Computed values

When tetragonal NiTiTaO6 in P4_2nm is calculated with r2SCAN+U, the quadrupole coupling size (Ti) is 21.8 MHz, the highest NQR line (Ti) is 4.36 MHz, the field gradient Vzz (Ta) is -26.0 ×10²¹ V/m², the field gradient's asymmetry (Ta) is 0.34, the quadrupole coupling size (Ta) is 1994 MHz and the highest NQR line (Ta) is 422 MHz.